DFT results

compound	symmetry	system	theory	result	experiment
TlBa2RhNb2O9	P-3m1	-	r2SCAN	mass per unit volume 7.59 g/cm³; cohesion energy 5.87 eV atom⁻¹	-
CaAs2O6	P-31m	-	r²SCAN+rVV10	mass per unit volume 4.64 g/cm³; energy relative to the most stable decomposition products -84 meV/atom; cohesion energy 4.83 eV atom⁻¹	-
In8W7Se15S7	R3	-	r2SCAN	mass per unit volume 6.15 g/cm³; energy relative to the most stable decomposition products 22 meV/atom; cohesion energy 4.31 eV atom⁻¹	-
ZrNiSi2	P4/nmm	-	r2SCAN	mass per unit volume 5.64 g/cm³; energy relative to the most stable decomposition products 107 meV/atom; cohesion energy 5.59 eV atom⁻¹; DOS at the Fermi level 0.54 per eV per atom	-
GaOF	P4_12_12, #92	treated as non-magnetic	r²SCAN+rVV10	mass per unit volume 5.39 g/cm³; cohesion energy 4.70 eV atom⁻¹	-
LaIn3(BO3)4	R32, #155	-	r2SCAN	mass per unit volume 5.16 g/cm³; energy relative to the most stable decomposition products 20 meV/atom; cohesion energy 6.00 eV atom⁻¹	-
Co3Ni4Ga5	P3m1, #156	-	r2SCAN	mass per unit volume 9.07 g/cm³; cohesion energy 4.15 eV atom⁻¹; DOS at the Fermi level 0.515 per eV per atom	-
Li4Pt(C6H4O2N)(C6H4O3N)3·4H2O	P1, #1	-	r²SCAN+D4	mass per unit volume 2.02 g/cm³	-
D8m Cr5Si3	-	-	r2SCAN	mass per unit volume 5.86 g/cm³; energy relative to the most stable decomposition products 26 meV/atom; cohesion energy 4.12 eV atom⁻¹; DOS at the Fermi level 0.53 per eV per atom	density = 5.9 g/cm³ (X-ray)
KSc2V4Si8O24	C2/m, #12	-	r2SCAN	mass per unit volume 3.28 g/cm³; cohesion energy 6.34 eV atom⁻¹; DOS at the Fermi level 0.232 per eV per atom	-
HgZr4N3	P63/mmc	-	PBEsol	mass per unit volume 8.84 g/cm³; energy relative to the most stable decomposition products 6 meV/atom; DOS at the Fermi level 0.40 per eV per atom	-
RuN	F-43m	no spin	r²SCANh	mass per unit volume 8.34 g/cm³	-